Computed values

* RbIO3 in Pmn21, substitutional phosphorus on the oxygen site (P_{O}) (2-fold site), on 1 of 24 sublattice sites: r2SCAN+D3(BJ)-ATM substitutional energy 4.88 eV
* TiPtAl5 in P4/mmm, neutral aluminum vacancy (V_{Al}) (12-fold site), 28-atom supercell: vdW-DF-cx D(E) averaged from about 0.4 eV below to about 0.4 eV above EF 0.445 states/eV per atom
* Au4InBiSb2 in I4/mmm, substitutional lead on the bismuth site (Pb_{Bi}), on 1 of 4 sublattice sites: PBEsol substitutional energy 0.01 eV
* Rh5CuAl6 in Immm: PBEsol (remark: without LO-TO splitting) ω_max(Γ) 371 1/cm
* PtAu2Cu3 in C2/m: SOGGA D(E) averaged from about 0.4 eV below to about 0.4 eV above EF 0.319 states/eV per atom
* Pd8NiPt3 in P1: SevenNet-l3i5 (machine-learned potential) bulk modulus B0 181 GPa
* HfSnO4, (001) slab, thickness t ≈ 10 Å (ordered-cell indices), Se substitution at the outermost O sites: HSE06 ionization energy 6.90 eV
* Fe15Si in Pm-3m, neutral iron vacancy (V_{Fe}) (site 1 of 4), 32-atom supercell: r²SCAN D(E) averaged from about 0.4 eV below to about 0.4 eV above EF 0.631 states/eV per atom, spin polarisation in the vicinity of the Fermi level -46.15 %, net spin magnetic moment per cell 74.97 μB, largest on-site spin moment 2.818 μB